crystal & functional & closest Al(ads)–Ir(surf) contact [Å] & shortest bond from adsorbate Al to surface Al [Å] & closest C(ads)–Ir(surf) contact [Å] & closest C(ads)–Al(surf) contact [Å] & longest aluminum-carbon bond length in the adsorbate [Å] & longest carbon-carbon bond length in the adsorbate [Å] \\
\hline
Al(C2H5)2Cp adsorbed on Al/Ir-terminated IrAl(110) & rev-vdW-DF2 & 2.48 & 2.59 & 2.21 & 2.31 & 2.41 & 1.54 \\